Simulation summary

LaPt3B (Imma, #74)
functional: r²SCAN
reflectance at 450 nm: 51 %
reflectance at 550 nm: 48 %
reflectance at 633 nm: 52 %
reflectance at 650 nm: 52 %

Sr2Zn3Ga2 (C2/m, #12)
functional: r²SCAN
reflectance at 450 nm: 48 %
reflectance at 550 nm: 49 %
reflectance at 633 nm: 59 %
reflectance at 650 nm: 59 %

LuIr3B2 (P6/mmm)
functional: r²SCAN
reflectance at 450 nm: 46 %
reflectance at 550 nm: 56 %
reflectance at 633 nm: 54 %
reflectance at 650 nm: 53 %

ScZr2InB (P4/mmm)
functional: r²SCAN
reflectance at 450 nm: 56 %
reflectance at 550 nm: 51 %
reflectance at 633 nm: 49 %
reflectance at 650 nm: 50 %

SmAsSe (P4/nmm, #129)
functional: r²SCAN
reflectance at 450 nm: 21 %
reflectance at 550 nm: 38 %
reflectance at 633 nm: 56 %
reflectance at 650 nm: 58 %

Nb14MoGa (P4/mmm, #123)
functional: r²SCAN
reflectance at 450 nm: 56 %
reflectance at 550 nm: 59 %
reflectance at 633 nm: 66 %
reflectance at 650 nm: 67 %

LaCu2AlSi (P4/nmm)
functional: r²SCAN
reflectance at 450 nm: 46 %
reflectance at 550 nm: 48 %
reflectance at 633 nm: 47 %
reflectance at 650 nm: 47 %

SrCu4Ag (F-43m)
functional: r²SCAN
reflectance at 450 nm: 58 %
reflectance at 550 nm: 58 %
reflectance at 633 nm: 58 %
reflectance at 650 nm: 61 %

Hf2Cu3Au (P4mm, #99)
functional: r²SCAN
reflectance at 450 nm: 48 %
reflectance at 550 nm: 52 %
reflectance at 633 nm: 51 %
reflectance at 650 nm: 50 %

BaRhPt2Ga4 (R-3m, #166)
functional: r²SCAN
reflectance at 450 nm: 37 %
reflectance at 550 nm: 50 %
reflectance at 633 nm: 55 %
reflectance at 650 nm: 56 %

Ca2NiSn3 (Fmmm, #69)
functional: r²SCAN
reflectance at 450 nm: 44 %
reflectance at 550 nm: 43 %
reflectance at 633 nm: 48 %
reflectance at 650 nm: 49 %

LaNiSn (P-62m)
functional: r²SCAN
reflectance at 450 nm: 54 %
reflectance at 550 nm: 51 %
reflectance at 633 nm: 51 %
reflectance at 650 nm: 52 %

ErPt4In (F-43m, #216)
functional: r²SCAN
reflectance at 450 nm: 51 %
reflectance at 550 nm: 60 %
reflectance at 633 nm: 54 %
reflectance at 650 nm: 53 %

Sr4Pd3Ag (Pmm2, #25)
functional: r²SCAN
reflectance at 450 nm: 45 %
reflectance at 550 nm: 48 %
reflectance at 633 nm: 50 %
reflectance at 650 nm: 50 %

Pd5ZnIn2 (Pbam, #55)
functional: r²SCAN
reflectance at 450 nm: 54 %
reflectance at 550 nm: 62 %
reflectance at 633 nm: 67 %
reflectance at 650 nm: 69 %

MgPd2Al2 (P-3m1, #164)
functional: r²SCAN
reflectance at 450 nm: 45 %
reflectance at 550 nm: 48 %
reflectance at 633 nm: 64 %
reflectance at 650 nm: 65 %